Pd5AuAl9 (P31m), far pair by MS2 -> density of electronic states g(E) within roughly 0.4 eV on either side of the Fermi level 0.220 states/eV per atom
strontium iron arsenide (I4/mmm, #139), (101) surface, 3.7 Å thick by PBEsol -> average nearest-neighbor distance 2.435 Å, z_max − z_min of the slab's atomic positions 3.401 Å, minimum distance between any two atoms 2.251 Å
WSeTe (Imm2, #44), 2D slab, layer count 1 by r2SCAN+rVV10 -> VBM depth below vacuum 5.0 eV
InGaNSb (R3m, #160) by MACE-MPA-0 (machine-learned potential) -> bulk modulus K 55 GPa